First-principles data

Within LAK, hcp Li is found to have a density of states within about 0.4 eV of the Fermi level of 0.419 states/eV per atom.

Within r2SCAN, Mn2Co2SbAs (P-4m2) (2 + 2 superlattice) (remark: doubtful) is found to have a net moment of 1.01 μB per atom.

Within TPSS, HfTiH4 (P4/mmm) (1:1 superlattice) is found to have a calculated band gap of 0.00 eV.

Within GFN1-xTB (tight binding), Al3Ga3P4As2 (Cm) (1:1 superlattice) is found to have a volume of 22.1 Å³ per atom.

C15 SrPd2 was studied in LAK (remark: doubtful: it includes the strain energy of another functional's geometry), where its energy of formation equals -0.59 eV per atom.

A sheet of MnS2 (parallel-stacked bilayer, S on top of S) was studied in PBE+D3(BJ), where its net moment equals 0.96 μB per atom.

Within HSE06@PBE, Zn2Cd2S2TeSe (Fmm2) (1 + 1 superlattice) is found to have a calculated band gap of 1.64 eV.

A sheet of MoTe2 was studied in PBEsol, where its calculated smallest direct gap equals 1.099 eV.

Cs2AgBi (Cmcm) was studied in PBE, where its lattice constant a equals 11.93 Å, its lattice constant b equals 8.642 Å, its lattice constant c equals 7.148 Å, its density equals 5.251 g/cm³, its mean distance to the nearest neighbour equals 3.386 Å and its mean distance from Ag to its 2 nearest neighbours equals 2.808 Å.

Within rev-vdW-DF2, HfSTe (C2/m) is found to have a volume of 26.6 Å³ per atom.

MgCd3Se4 (P-43m) was studied in PBE, where its density equals 4.841 g/cm³, its mean distance to the nearest neighbour equals 2.632 Å, its lattice constant a equals 6.148 Å and its mean distance from Se to its 4 nearest neighbours equals 2.663 Å.

Within PBE+rVV10L, a sheet of PtSe2 (two layers, parallel, Se over a deeper Se) is found to have an ionization potential of 4.84 eV.